First-principles data

[rev-vdW-DF2] europium oxybromide (space group P4/nmm): a = 3.937 Å, unit cell dimension c = 7.844 Å, mass density = 6.771 g/cm^3, average nearest-neighbor distance = 2.597 Å, minimum distance from Eu to its nearest neighbors = 2.301 Å, maximum distance from Eu to its first-shell neighbors = 2.301 Å; vs observed: a = 3.908 Å (PbFCl type), density 6.67 g/cm³
[r2SCAN] Ta5VRhSb (space group Pmm2): a = 5.157 Å, lattice parameter b = 5.215 Å, unit cell dimension c = 5.132 Å, mass density = 14.20 g/cm^3, average nearest-neighbor distance = 2.613 Å
[r2SCAN] NbZr4CN4 (space group R3m): a = 3.243 Å, unit cell dimension c = 39.47 Å, mass density = 7.288 g/cm^3, average nearest-neighbor distance = 2.275 Å, minimum distance from Zr to its nearest neighbors = 2.266 Å, maximum distance from Zr to its first-shell neighbors = 2.331 Å
[r2SCAN] ScGeTaO6 (space group P4_2nm): a = 4.656 Å, unit cell dimension c = 9.160 Å, mass density = 6.599 g/cm^3, average nearest-neighbor distance = 1.930 Å
[r2SCAN] SnAg2SbSe4 (space group P2/m), under biaxial strain of -2.4% in the (001) plane: a = 6.794 Å, lattice parameter b = 3.958 Å, unit cell dimension c = 7.187 Å, mass density = 7.002 g/cm^3, average nearest-neighbor distance = 2.817 Å, minimum distance from Se to its nearest neighbors = 2.800 Å
[r2SCAN+D3(BJ)] MoNb2Te6 (space group C2/m): a = 17.54 Å, lattice parameter b = 3.635 Å, unit cell dimension c = 8.078 Å, mass density = 7.254 g/cm^3, average nearest-neighbor distance = 2.722 Å, β (conventional cell) = 111.5 deg
[r2SCAN] Mg2Ni2Si3 (space group C2/m), at 2 GPa: a = 9.118 Å, lattice parameter b = 3.754 Å, unit cell dimension c = 6.247 Å, mass density = 4.349 g/cm^3, average nearest-neighbor distance = 2.364 Å, minimum distance from Si to its nearest neighbors = 2.288 Å
[r2SCAN] Al2CuCo (space group I4/mmm), +1% uniaxial strain parallel to [110]: a = 4.049 Å, unit cell dimension c = 11.77 Å, mass density = 6.076 g/cm^3, average nearest-neighbor distance = 2.466 Å, minimum distance from Al to its nearest neighbors = 2.456 Å, maximum distance from Al to its first-shell neighbors = 2.941 Å